First-principles data

BaTiO₃ in the perovskite structure with 2 Bi and 2 Sc substituting for Ba and Ti, respectively, per 8 f.u., one special quasirandom structure, stress-free, monoclinic Cm
functional: r2SCAN+rVV10
remark: not checked against measurements
average distance from Bi to its bonded neighbors: 2.297 Å
shortest Bi bond length: 2.236 Å
effective co-ordination number of bismuth: 4.4
maximum deviation of bismuth from its ideal crystallographic position: 0.77 Å
average distance from Ba to its bonded neighbors: 2.858 Å
shortest Ba bond length: 2.783 Å

amorphous indium-zinc oxide (2:1 In:Zn), In atom (bonded to 5 O; 3.95 Å from the defect) at interstitial H (charge -1; as H on metal; nearest metals Zn at 1.7 Å, In at 2.1 Å, In at 2.2 Å, In at 3.0 Å and In at 3.0 Å)
functional: HSE06 on r2SCAN geometries
remark: such values missed their lab check, which had only other elements; a learned potential made the glass; usually not the lowest form at this charge; the sign means little, as η is near 1
¹¹⁵In C_Q: -248 MHz

SiH₃Cl* dissociation to SiH₃* + Cl* on the (111) face of Si-terminated CoSi₂ carrying 0.7 diisopropyl-diazabutadiene per nm², 1.49 nm² cell, iPr-dad: 1,4-diisopropyl-1,4-diazabutadiene
functional: RPBE//rev-vdW-DF2
remark: the reactant is unbound in this method, so this means little
forward activation barrier from the adsorbed reactant: 1.06 eV

wurtzite-structure AlN containing 16.7 at.% boron and 16.7 at.% lutetium relative to total cations, cell relaxed to zero stress, single Al₃₂B₈Lu₈N₄₈ SQS, all units switched together via the layered hexagonal phase
functional: r2SCAN+rVV10
mean anion displacement relative to the cations: 1.092 Å
effective anion charge averaged over the switching path: -2.99 e